DFT results

- hydrogenated a-SiCN containing 39 atom % H (Si₃₆N₂₂C₂₈H₅₄ supercell), reaction Si-CH3 + H2 → Si-H + CH4 of one molecule with one Si-CH3 bond, attack at the Si of one SiN2C2 unit, 1.85 Å bond picked for low final-state energy, leaving C attached to 3 H and 1 Si at 108°, 110° and 114° to this bond: transition-state theory on r²SCAN+rVV10 (remark: not checked against measurements; the glass is a bond-switching model; other bonds change too; no tunnelling or back reaction) log10 of the prefactor in s⁻¹ (including the zero-point term, 25 °C) 10.3, log10 of the rate constant in s⁻¹ (once the molecule is beside the bond, 400 °C) -10.8, log10 of the rate per bond in s⁻¹ (in equilibrium with the gas at 1 bar, 400 °C) -15.0, log10 of the prefactor in s⁻¹ (including the zero-point term, 400 °C) 10.4, log10 of the rate constant in s⁻¹ (once the molecule is beside the bond, 900 °C) -1.9, log10 of the rate per bond in s⁻¹ (in equilibrium with the gas at 1 bar, 900 °C) -5.9
- amorphous carbon-doped silicon oxide (SiCOH) with a methyl/Si molar ratio of two thirds (represented by Si₂₇C₁₈O₄₅H₅₄), reaction Si-O + HF → Si-F + H-O of one molecule with one Si-O bond, single typical site: bond length 1.63 Å, Si under attack with 3 O and 1 C neighbors, departing O with 2 Si neighbors and a bond angle of 145°: transition-state theory on r²SCAN+rVV10 (remark: not checked against measurements; the glass is a bond-switching model; no tunnelling or back reaction) log10 of the prefactor in s⁻¹ (including the zero-point term, 900 °C) 11.6
- amorphous hydrogenated silicon carbide (a-SiC:H) containing 42 at.% hydrogen (Si₄₀C₄₄H₆₀ model), reaction Si-Si + H2O → Si-OH + H-Si of one molecule with one Si-Si bond, at one 2.39 Å bond picked for a low transition state, with the attacked Si bonded to 2 C and 2 Si, and the leaving Si to 1 H, 2 C and 1 Si at angles of 98°, 116° and 116° to the bond: transition-state theory on r²SCAN+rVV10 (remark: not checked against measurements; the glass is a bond-switching model; no tunnelling or back reaction) log10 of the prefactor in s⁻¹ (including the zero-point term, 900 °C) 11.1
- Si₃₂P₄O₇₄ supercell representing PSG with Si/P = 8, reaction P-O + HF → P-F + H-O of one molecule with one P-O bond, for cleavage of one typical 1.56 Å bond between the P under attack (bound to 4 O) and the departing O (bound to 1 P and 1 Si, bond angle 143°): transition-state theory on r²SCAN+rVV10 (remark: not checked against measurements; the glass is a bond-switching model; other bonds change too; the highest of 3 saddles; the H passes by way of another atom; a higher saddle may lie on the way; no tunnelling or back reaction) log10 of the prefactor in s⁻¹ (including the zero-point term, 25 °C) 12.2, log10 of the rate constant in s⁻¹ (once the molecule is beside the bond, 400 °C) 0.8, log10 of the rate per bond in s⁻¹ (in equilibrium with the gas at 1 bar, 400 °C) -1.4, log10 of the prefactor in s⁻¹ (including the zero-point term, 400 °C) 11.9, log10 of the rate constant in s⁻¹ (once the molecule is beside the bond, 900 °C) 5.4, log10 of the rate per bond in s⁻¹ (in equilibrium with the gas at 1 bar, 900 °C) 1.4
- low-density amorphous form of SiO₂, reaction Si-O + H2O → Si-OH + H-O of one molecule with one Si-O bond, at a typical Si–O–Si linkage of 146°, breaking bond 1.61 Å, target Si bonded to 4 O, leaving O to 2 Si: transition-state theory on r²SCAN+rVV10 (remark: not checked against measurements; the glass is a bond-switching model; no tunnelling or back reaction) log10 of the prefactor in s⁻¹ (including the zero-point term, 25 °C) 11.7, log10 of the rate constant in s⁻¹ (once the molecule is beside the bond, 400 °C) -0.8, log10 of the rate per bond in s⁻¹ (in equilibrium with the gas at 1 bar, 400 °C) -4.0, log10 of the prefactor in s⁻¹ (including the zero-point term, 400 °C) 11.0, log10 of the rate constant in s⁻¹ (once the molecule is beside the bond, 900 °C) 4.0, log10 of the rate per bond in s⁻¹ (in equilibrium with the gas at 1 bar, 900 °C) 0.0
- Si₃₆F₈O₆₈ model of FSG (SiOF) containing 7 atom % F, reaction Si-F + HF → Si-F + HF of one molecule with one Si-F bond, at one 1.58 Å bond picked for a low transition state, with the attacked Si bonded to F at 1.58, O at 1.60, O at 1.61 and O at 1.61 Å, and the leaving F to Si at 1.58 Å, the 1st of 2 such: transition-state theory on r²SCAN+rVV10 (remark: not checked against measurements; the glass is a bond-switching model; no tunnelling or back reaction) log10 of the prefactor in s⁻¹ (including the zero-point term, 900 °C) 12.3
- organosilicate glass (SiCOH) with CH2 as a quarter of its bridges (modelled as Si32C16O48H32), reaction Si-C + H2O → Si-OH + H-C of one molecule with one Si-C bond, at one 1.86 Å bond picked as typical, with the attacked Si bonded to 3 O and 1 C, and the leaving C to 2 H and 2 Si at angles of 106°, 109° and 117° to the bond: transition-state theory on r²SCAN+rVV10 (remark: not checked against measurements; the glass is a bond-switching model; no tunnelling or back reaction) log10 of the prefactor in s⁻¹ (including the zero-point term, 900 °C) 12.4
- amorphous Si₄₄N₆₂H₂₆ (a model of SiN:H at 20 at.% H concentration), reaction Si-H + H2O → Si-OH + H2 of one molecule with one Si-H bond, single 1.48 Å bond chosen as typical, d(Si–H) = 1.48 Å and d(Si–N) = 1.73, 1.74, 1.81 Å at the attacked Si, leaving H coordinated to 1 Si: transition-state theory on r²SCAN+rVV10 (remark: not checked against measurements; the glass is a bond-switching model; no tunnelling or back reaction) log10 of the prefactor in s⁻¹ (including the zero-point term, 900 °C) 13.0